First-principles data

According to PBE, WSCl4 (tungsten sulfide tetrachloride) (I4) has a ΔE_f of -0.85 eV atom⁻¹. According to r2SCAN, Mn3V2O8 (manganese(II) orthovanadate) (C2/m) has a density of 4.77 g/cc and a cohesive energy (E_coh) of 5.53 eV atom⁻¹. According to HSEsol, Na2Be2AsP (P-6m2) has a calculated lowest direct bandgap of 2.13 eV, a density of 2.67 g/cc and an energy above the convex hull of competing phases of 8 meV/atom. At the r²SCAN+D4 level, SbPH3Cl3 (P2_1/m) shows a calculated lowest direct bandgap of 3.40 eV. At the r2SCAN level, Pr2CoAlO6 (R-3) shows a ΔE_f of -3.03 eV atom⁻¹. According to r2SCAN, MnZn (I4_122) has a density of 7.07 g/cc, a cohesive energy (E_coh) of 2.38 eV atom⁻¹ and a DOS at E_F of 0.604 per eV per atom. According to r2SCAN, Zr2Ni2Sn (P4/mbm) (no spin) has a shear elastic modulus of 67 GPa and an E of 174 GPa. According to r²SCAN+rVV10, RbPtAuSe2 (Cmcm) has a shear elastic modulus of 13 GPa and an E of 34 GPa. According to r2SCAN, Tl2OsBr6 (I4/m) has a magnetic moment per atom of 0.00 μB per atom. At the r2SCAN level, CuMn2F6 (P2_1/c) shows a density of 4.30 g/cc, an energy above the convex hull of competing phases of 11 meV/atom and a cohesive energy (E_coh) of 4.28 eV atom⁻¹. According to HSE06, ThSn2Se4 (I-42d) has a calculated E_gap of 1.44 eV. According to r²SCANh, ilmenite-type cadmium metastannate has a calculated E_gap of 2.70 eV. As measured, it has a band gap of 3.07 eV (ilmenite). According to a test of r²SCAN+U+rVV10's magnetic order (no splitting calculated), MnCrBr4 (P21212) has an average altermagnetic spin splitting (HSE06) of 0.000 eV. According to r²SCAN+rVV10, RbGeIO6 (P312) has a shear elastic modulus of 33 GPa and an E of 85 GPa. According to r2SCAN, Ba3SrSn2O8 (Amm2) has an atomic volume of 16.1 Å3/atom. At the r2SCAN level, ZnInON (P3m1) shows an atomic volume of 13.9 Å3/atom.